Formula; Symmetry; System; Functional; Remark; ΔE_f [eV per atom]
TiIrSi2 (titanium iridium silicide); Pmc21; -; LDA; -; -0.62
AuBiO2 (gold bismuth oxide); P4mm; -; PBE+D4; -; -0.36
ScLaO3; R32; -; LDA; doubtful: it includes the strain energy of another functional's geometry; -3.72
Nb3Al5; Pmmm; -; PET-OMat-S (machine-learned potential); -; -0.34
KEuHfNbO6; F-43m; -; PBEsol; -; -2.99
SnSi3O8; C2/m; -; SCAN; doubtful: it includes the strain energy of another functional's geometry; -2.58
Pd3Pt3Si2 (palladium platinum silicide); Pmmm; -; SevenNet-l3i5 (machine-learned potential); -; -0.40
MgGeI4; -; isolated sheet; PBEsol; -; -0.92
Li-La compound Li3La; P4/mmm; -; SCAN; -; 0.27
Ag4STe; R-3m; -; LDA; -; 0.07
Nd3Fe6Bi2Sb3 (neodymium iron bismuth antimonide); Pmmn; -; PBE; -; -0.22
LaScNb2O8 (lanthanum scandium niobium oxide); I-4; -; AM05; -; -3.19